Ni2GeSi in P21/m, (10-1) surface, no spin
functional: DFT (r2SCAN)
WF: 4.99 eV